First-principles data

ZrSiO$_{4}$ (I4$_{1}$/amd), interstitial P by r2SCAN with HSE06 band edges (remark: a lower state may be missing; an unsure finite-size correction; the host's gap may be too narrow) → (+3/+1) transition level above the valence band 3.88 eV, (+3/+1) transition level below the conduction band 2.57 eV
InAlP$_{2}$ (P$\bar{4}$m2), substitutional Rh on the Al site by HSE06 (remark: less sure for a partly filled d or f shell; a lower state may be missing) → (+1/0) donor level above the valence band 0.44 eV, (+1/0) donor level below the conduction band 1.83 eV, (0/-1) acceptor level above the valence band 1.08 eV, (0/-1) acceptor level below the conduction band 1.18 eV
rutile GeO$_{2}$, interstitial Mo by r2SCAN with HSE06 band edges (remark: a lower state may be missing; less sure for a partly filled d or f shell; an unsure finite-size correction; the host's gap may be too narrow) → (+6/+5) transition level above the valence band 0.42 eV, (+6/+5) transition level below the conduction band 3.33 eV, (+5/+3) transition level above the valence band 1.48 eV, (+5/+3) transition level below the conduction band 2.28 eV, (+3/+2) triple donor level above the valence band 2.07 eV, (+3/+2) triple donor level below the conduction band 1.68 eV
c-In$_{2}$O$_{3}$, substitutional Ga on the In site complexed with a missing In atom, 6-fold O-coordinated In site (mean distance 2.19 Å) and 6-fold O-coordinated In site (mean distance 2.19 Å), total magnetic moment 1 μB for q = -2 and 0 μB for q = -3, metastable configuration for q = -3 by r²SCAN (remark: one charge is never the lowest (negative U); this method missed its lab check) → (-2/-3) triple acceptor level above the valence band 1.47 eV, (-2/-3) triple acceptor level below the conduction band 0.19 eV
β-Ga2O3 (C2/m), Zn on Ga's site next to Zr on Ga's site, in its lowest form at each charge by HSE06 (remark: its two charges lie on unlike sites or axes; not checked against measurements) → (+1/0) donor level above the valence band 0.61 eV, d(E$_{T}$ − E$_{V}$)/dp, +1/0 level 0 meV/GPa, shift per unit pressure of the (+1/0) trap depth measured from the conduction band edge, E$_{C}$ − E$_{T}$ 47 meV/GPa
diamond cubic Si (Fd$\bar{3}$m), substitutional Ag complexed with interstitial H, charge-state-specific ground-state geometry by HSE06 (remark: the spin is unsure) → (0/-1) acceptor level above the valence band 0.76 eV, d(E$_{T}$ − E$_{V}$)/dp, 0/-1 level -30 meV/GPa, shift per unit pressure of the (0/-1) trap depth measured from the conduction band edge, E$_{C}$ − E$_{T}$ 12 meV/GPa
wurtzite GaN (P6$_{3}$mc), substitutional As on the N site complexed with a missing N atom, total magnetic moment 1 μB for q = +2 and 0 μB for q = +1 by DD-r2SCAN (remark: one charge is never the lowest (negative U)) → (+2/+1) double donor level above the valence band 0.71 eV, (+2/+1) double donor level below the conduction band 2.98 eV
GaAlSb$_{2}$ (P$\bar{4}$m2), substitutional Rh on the Ga site, chemically ordered alloy by r2SCAN+rVV10 with HSE06 band edges (remark: spin-orbit coupling matters here, and is left out; less sure for a partly filled d or f shell; a lower state may be missing) → (+1/0) donor level above the valence band 0.37 eV, (+1/0) donor level below the conduction band 0.72 eV, (0/-1) acceptor level above the valence band 0.71 eV, (0/-1) acceptor level below the conduction band 0.38 eV
Mg$_{3}$CdTe$_{4}$ (P$\bar{4}$3m), substitutional Ag on the Cd site, chemically ordered alloy by DD-RSH-CAM (remark: spin-orbit coupling matters here, and is left out; a charge may not be stable; less sure for a partly filled d or f shell; a lower state may be missing; this method missed its lab check) → (0/-1) acceptor level above the valence band 0.71 eV, (0/-1) acceptor level below the conduction band 2.64 eV
4H-SiC (P6$_{3}$mc), substitutional P on the C site complexed with substitutional vanadium on the Si site, charge-state-specific ground-state geometry by r²SCAN (remark: not checked against measurements) → (+2/+1) double donor level above the valence band 0.55 eV, d(E$_{T}$ − E$_{V}$)/dp, +2/+1 level 9 meV/GPa, shift per unit pressure of the (+2/+1) trap depth measured from the conduction band edge, E$_{C}$ − E$_{T}$ -7 meV/GPa
anosovite-type Ta$_{3}$N$_{5}$, substitutional Pb on the Ta site, 8f Wyckoff site, 6 N neighbours, mean distance 2.09 Å by HSE06 (remark: spin-orbit coupling matters here, and is left out; a charge may not be stable; not checked against measurements) → (-1/-3) transition level above the valence band 2.21 eV, (-1/-3) transition level below the conduction band 0.07 eV
zincite (ZnO), substitutional Ag on the Zn site complexed with substitutional Si on the Zn site, charge-state-specific ground-state geometry by HSE06 (remark: not checked against measurements) → (+2/+1) double donor level above the valence band 0.44 eV, d(E$_{T}$ − E$_{V}$)/dp, +2/+1 level -6 meV/GPa, shift per unit pressure of the (+2/+1) trap depth measured from the conduction band edge, E$_{C}$ − E$_{T}$ 23 meV/GPa